Calculations on Ag2CuBrCl2 (Cmc21) with r2SCAN+rVV10 shifted to the HSE06 gap yield an index of refraction along a at a wavelength of 589 nm of 2.15, a refractive index along the b axis at 589 nm of 2.19 and a refractive index along the c axis at 589 nm of 2.36. Calculations on orthorhombic SrSb2Te4 (Cmcm, No. 63) with hybrid DFT (HSE06) yield a computed minimum direct energy gap of 0.51 eV, a computed band gap with SOC of 0.09 eV and a computed smallest same-k valence-to-conduction gap with SOC of 0.09 eV. Calculations on rhombohedral Pt3AuB (R-3m, No. 166) with DFT (r2SCAN) yield an Im ε_inter at ħω = 0.5 eV of 50, an Im ε_inter at ħω = 0.75 eV of 55, an Im ε_inter at ħω = 1 eV of 48, an Im ε_inter at ħω = 1.25 eV of 29, an Im ε_inter at ħω = 1.5 eV of 21 and an Im ε_inter at ħω = 2 eV of 14. Calculations on triclinic Ga2O(PO4) (P-1, No. 2) with DFT (r2SCAN) yield a computed minimum direct energy gap of 4.46 eV. Calculations on orthorhombic Rh5Pt (Amm2, No. 38) with DFT (r2SCAN) yield a net magnetic moment μ of 0.30 μ_B/atom. With r2SCAN+rVV10, we obtain for monoclinic C13H18N2O4 (Cc, No. 9) a N 2p electron count per atom (filled states) of 3.9 and a centroid of the occupied N 2p PDOS (E_VBM = 0) of -5.83 eV. With DFT (r2SCAN), we obtain for monoclinic BaCa3Pd (Cm, No. 8) a free-carrier plasma frequency of 2.02 eV, a √⟨v_F²⟩ of 3.00 ×10⁵ m/s, a product of resistivity and mean free path of 38.9 ×10⁻¹⁶ Ω m², an ωp,min of 1.77 eV, a max. plasma freq. of 2.14 eV and a best-axis ρλ of 36.0 ×10⁻¹⁶ Ω m². With DFT (r2SCAN), we obtain for La2Au4ZnBi (P-3m1) a product of resistivity and electron mean free path along the least favourable axis of 51.5 ×10⁻¹⁶ Ω m². Calculations on triclinic C11H14BrNO2 (P-1, No. 2) with r2SCAN+rVV10 shifted to the HSE06 gap yield a 589 nm refractive index along an indicatrix axis inclined at 54° to b of 1.56, a n at 589 nm along the indicatrix axis 38° from the crystallographic c axis of 1.83 and a 589 nm refractive index along an indicatrix axis inclined at 42° to a of 1.89. With r2SCAN+rVV10, we obtain for triclinic OsF7 (P-1, No. 2) a nearest-neighbour Os–F distance of 1.83 Å. Calculations on La2PdCuZn4 (Amm2) with DFT (r2SCAN) (remark: metallic, and in good metals electrons carry most of the heat) yield an electronic thermal conductivity LσT at 300 K (Wiedemann–Franz) of 16 W m-1 K-1, a Pugh's ratio B/G of 2.88, a longitudinal wave speed cL of 3.82 km/s, a shear sound velocity of 1.86 km/s, an average acoustic velocity of 2.09 km/s, a Debye temperature θD of 232 K and a glass limit of κ_lat of 0.58 W m-1 K-1. With r2SCAN+SOC, we obtain for rhombohedral Bi3SbTe6 (R-3m, No. 166) a SOC-induced valence-band spin splitting of 0.00 meV, a spin-splitting parameter α of the valence band of 0.00 eV Å, a CB spin splitting of 0.00 meV and a conduction-band spin-splitting coefficient α of 0.00 eV Å. Calculations on orthorhombic Mg14ZnGa (Amm2, No. 38) with DFT (r2SCAN) yield an Im ε_inter at ħω = 3 eV of 3.0 and an Im ε_inter at ħω = 5 eV of 0.58. Calculations on Hf2CoIrSb2 (Pm) with DFT (r2SCAN) yield a bandgap (r2SCAN, SOC not included) of 1.06 eV. With r2SCAN+rVV10, we obtain for orthorhombic LuO(IO3) (Pca2_1, No. 29) an O 2p electron count per atom (filled states) of 4.9 and a centroid of the occupied O 2p PDOS (E_VBM = 0) of -2.86 eV. Calculations on monoclinic Ba6Pd3Au (P2_1/m, No. 11) with DFT (r2SCAN) yield a Ba 5d projected DOS at the Fermi level (states/eV per Ba atom) of 0.71, a Pd 4d projected DOS at the Fermi level (states/eV per Pd atom) of 0.046 and an Au 5d projected DOS at the Fermi level (states/eV per Au atom) of 0.032.